Simulation summary

With LAK on r2SCAN geometries, we obtain for a Zn atom (bonded to 4 O; 3.32 Å from the defect) at an O vacancy (charge +2; the missing O was bonded to 4 In; nearest metals In at 2.2 Å, In at 2.3 Å, In at 2.4 Å, In at 2.8 Å and Zn at 3.2 Å) in non-crystalline In-Zn oxide of metal composition In:Zn = 1:1 (remark: such values missed their lab check; a learned potential made the glass; the sign means little, as η is near 1) a ⁶⁷Zn quadrupolar coupling constant C_Q of -23.4 MHz.
Calculations on a shorted capacitor of tetragonal (P42/nmc) HfO2 (100) between RuAl(110) electrodes (8 cation planes thick, clamped to the polar phase's lattice, pseudocubic indices, fourfold axis in the plane along the polar phase's long axis, CsCl-type RuAl strained to fit the film, abrupt single-domain model) with PBEsol on r2SCAN+rVV10 geometries (remark: the same calculation in HSE06 missed its lab check; the film's middle turned polar) yield an n-type Schottky barrier height ΦBn (mean of the two interfaces) of 1.25 eV and a hole Schottky barrier φp (top and bottom interface average) of 3.09 eV.